We ran SevenNet-0 (machine-learned potential) on LiPd₂ in Fd3̄m, #227 and found that its GH is 33.68 GPa, its VRH Young's modulus is 92.22 GPa, its elastic stiffness constant C11 is 139.3 GPa, its elastic stiffness constant C12 is 106.5 GPa, its elastic stiffness constant C44 is 54.33 GPa and its polycrystalline Poisson's ratio ν (Hill average) is 0.369. When CoTa₂W in R3̄m, #166 is calculated with EAM (force field) (remark: without LO-TO splitting), the highest optical phonon frequency at Γ is 235 cm-1. We ran DFT-PBEsol on MgSe₂Sn in P4/mmm, #123 and found that its formation energy is -0.78 eV/atom. We ran DFT (r2SCAN) on a two-dimensional structure of S₂Zr (lattice fixed to that of SnS₂) and found that its reciprocal of the direction-averaged inverse hole effective mass is 0.280 m_e.